Compound	Symmetry	System	Method	Result
Zn16Be16OTe31	Imm2	(010) surface	r2SCAN	γ_surf 0.34 J m⁻²
LaNbSi	P4/nmm	-	r2SCAN	maximum local magnetic moment 0.11 μ_B; magnetization 0.00 T; Fermi-level spin polarization magnitude 0.00 %; energy by which FM order is favored over the best competing order -7 meV per magnetic atom
Ag2HgSnTe4	I-4	(213) surface	r2SCAN+rVV10	γ_surf 0.42 J m⁻²
scandium phosphate (ScPO4)	Pnma	-	r2SCAN+U	E_form -3.21 eV/atom
lanthanum vanadate (LaVO4)	P2_1/c	-	r2SCAN	E_form -3.28 eV/atom
Pd3Se2	R32	-	RPA on RPBE's orbitals, for r2SCAN+rVV10's lowest face	E_surf (RPA) 0.79 J m⁻²
Y4HgS2	Cmcm	-	r2SCAN	rigidity modulus 38 GPa; Young's modulus E 97 GPa
HfTa2C3	Immm	-	r2SCAN	crystal density 13.87 g/cm³; decomposition energy ΔE_d (compound minus competing phases) 4 meV per atom; cohesion energy 8.37 eV/atom; DOS at the Fermi level 0.26 per eV per atom
ZnAlPS	R3m	-	r2SCAN	crystal density 3.20 g/cm³; decomposition energy ΔE_d (compound minus competing phases) 23 meV per atom; cohesion energy 3.70 eV/atom
Ti3C2As	P63/mmc	(20-21) surface	PBEsol	γ_surf 2.05 J m⁻²
Zr3BeP2	Pnma	(103) surface	r2SCAN+rVV10	γ_surf 2.09 J m⁻²
Ta2Se	P4/nmm	-	r2SCAN+rVV10	crystal density 12.92 g/cm³; decomposition energy ΔE_d (compound minus competing phases) -6 meV per atom; cohesion energy 6.93 eV/atom; DOS at the Fermi level 0.63 per eV per atom
Ac2O3	P-3m1	-	DD-r2SCANH with spin-orbit coupling	DD-r2SCANH minimum direct gap minus fundamental gap 0.38 eV
Sc4MgPt5	P4/mmm	-	r2SCAN	rigidity modulus 44 GPa; Young's modulus E 119 GPa
FeCoGa	P-3m1	-	r2SCAN	maximum local magnetic moment 2.96 μ_B; magnetization 1.27 T; Fermi-level spin polarization magnitude 21 %; energy by which FM order is favored over the best competing order 51 meV per magnetic atom
anosovite-type tantalum(V) nitride	-	-	r2SCAN	r2SCAN electronic dielectric constant 9.41